Crystal; Space group; Case; Theory; Remark; Result; experimental value
Cu2AsO4; Pnma; -; r2SCAN+U; -; volume per atom 11 Å3/atom; -
chromium(II) fluoride (CrF₂); P2₁/c; -; r2SCAN+U; -; "max. atomic moment 3.12 μB; μ_0M_s 1.19 T; energy change from FM to the most stable non-FM ordering 2 meV per magnetic atom"; ordered moment = 3.96 μB (distorted rutile, for Cr)
KBaYWO6; F-43m; temperature: 300; DFT-r2SCAN; -; "r2SCAN Boltzmann-transport lattice thermal conductivity κ_l along the best-conducting direction at 300 K 3.65 W m⁻¹ K⁻¹; Tr(κ_L)/3 of the isotopically pure material at 300 K (BTE, r2SCAN functional) 3.66 W m⁻¹ K⁻¹; τ_4ph⁻¹/τ_tot⁻¹ for heat-carrying modes (r2SCAN-BTE, T = 300 K) 19.2 %; Λ at κ_cum/κ_L = 0.5 (r2SCAN phonon BTE, 300 K) 9.6 nm; κ_lat along the a axis at 300 K from the phonon Boltzmann equation in r2SCAN 3.65 W m⁻¹ K⁻¹; lattice thermal cond. κ_latt ∥ b (T = 300 K, r2SCAN, Boltzmann eq.) 3.65 W m⁻¹ K⁻¹"; -
BePO₂N(312̄) surface; Cm; -; DFT-r2SCAN; may be polar; surface formation energy 1.7 J/m^2; -
Ti₈Ta₅N₁₅; P1̄; -; r2SCAN, from the optical spectrum; -; ħω_p (Drude) 2.92 eV; -
Hf₃ON; Fddd; -; DFT-PBEsol; -; calculated bandgap 0.0 eV; -
Cu₂HgSiS₄; I4̄2m; temperature: 600, bands: hse06, doping: 21; Boltzmann transport with scattering in proportion to the density of states (r2SCAN's bands fitted to HSE06's, with spin-orbit coupling); -; Seebeck coefficient at 600 K and a hole concentration of 10²¹ cm⁻³ with a scattering rate proportional to the density of states 104 μV K⁻¹; -
yttrium heptatantalate (YTa₇O₁₉); P6̄c2; -; DFT-r2SCAN; -; incompressibility 202 GPa; -
ordered MgSe₀.₅S₀.₅; P3m1; temperature: 300; Boltzmann equation in PET-MAD, on a structure that the potential relaxed and DFT didn't; -; "relative coherence contribution to the lattice thermal conductivity at 300 K (BTE, machine-learned potential) 0.28 %; four-phonon scattering rate normalized to the total rate for heat-carrying phonons at 300 K (BTE with MLP force constants) 11.8 %; phonon MFP at 50% of cumulative κ_L at 300 K from the Boltzmann transport equation with an MLIP 69.9 nm; κ_lat (a axis, 300 K, MLIP-BTE) 21.03 W m⁻¹ K⁻¹; κ_L along b at 300 K (BTE, MLIP) 21.03 W m⁻¹ K⁻¹; κ_ph ∥ c (300 K, BTE, ML potential) 14.89 W m⁻¹ K⁻¹"; -
CoSbTe; Pmn2₁; -; DFT-r2SCAN; -; magnetic moment 0.0 μ_B/atom; -
ZrNiGe half-Heusler; -; -; DFT-r2SCAN; -; incompressibility 150 GPa; -
Ca₆La₆ScGa₆Al₆Hf₆SbO₄₈(11̄0) surface; P1; -; DFT-r2SCAN; may be polar; surface formation energy 1.5 J/m^2; -